DFT results

| Formula | Space group | Theory | Mean atomic volume [Å3/atom] |
|---|---|---|---|
| ordered Ru₂As₀.₅P₀.₅ | #99 | LAK | 14.7 |